We ran r2SCAN meta-GGA on Lu4B6O15 in R3, rhombohedral and found that its K_0 is 78 GPa. We ran DFT (PBEsol) on YSc2Zr in R-3m, rhombohedral and found that its K_0 is 57 GPa. When Cu2SiS3 in Imm2, orthorhombic is calculated with r2SCAN meta-GGA, the K_0 is 89 GPa. We ran r²SCAN+rVV10 on BaCu2SnSe4 (CBTSe) in Ama2, orthorhombic and found that its K_0 is 44 GPa. When Ca2PtO4 in Pbam, orthorhombic is calculated with r2SCAN meta-GGA, the K_0 is 132 GPa. When Sr8As5Br in I-4, tetragonal is calculated with r²SCAN+rVV10, the K_0 is 38 GPa. We ran r2SCAN meta-GGA on CdZn3Mn4S8 in P1, triclinic and found that its K_0 is 66 GPa. When RuPt5 in P4/mmm, tetragonal is calculated with r2SCAN meta-GGA, the K_0 is 283 GPa. We ran r²SCAN+U on LaMoO3 in Pnma, orthorhombic and found that its K_0 is 177 GPa. We ran r2SCAN meta-GGA on Zn12GaAl3Sb8Te10 in P1, triclinic and found that its K_0 is 48 GPa. We ran r2SCAN meta-GGA on Y4SbTe3 in P-3m1, trigonal and found that its K_0 is 65 GPa. When Mg2CuAgSb2 in I-4c2, tetragonal is calculated with r²SCAN+rVV10, the K_0 is 70 GPa. When BaTiSi2O7 in P4bm, tetragonal is calculated with r2SCAN meta-GGA, the K_0 is 119 GPa. We ran r²SCAN+U on MnVO4 in C2/m, monoclinic and found that its K_0 is 104 GPa. We ran r2SCAN meta-GGA on BiTa3S6 in P6_322, hexagonal and found that its K_0 is 71 GPa. We ran DFT-LDA on NaMg2Bi2 in C2/m and found that its K_0 is 28 GPa. When NaMo2O4 in P-1, triclinic is calculated with r²SCAN+U, the K_0 is 70 GPa. When HfZr3N4 in Pm-3m, cubic is calculated with r2SCAN meta-GGA, the K_0 is 269 GPa. When SrFeCuAs2 in Cccm is calculated with r2SCAN meta-GGA, the K_0 is 63 GPa. We ran r²SCAN+U on Bi4TaV3O16 in P2, monoclinic and found that its K_0 is 97 GPa. We ran r2SCAN meta-GGA on SrNd3Ti4O12 in Pm, monoclinic and found that its K_0 is 184 GPa. We ran r2SCAN meta-GGA on La2Pd5Au12 in R-3m and found that its K_0 is 129 GPa. When NbVO4 in I4_1md, tetragonal is calculated with r²SCAN+U+rVV10, the K_0 is 227 GPa. When Au4Be3 in I4/mmm is calculated with r2SCAN meta-GGA, the K_0 is 155 GPa.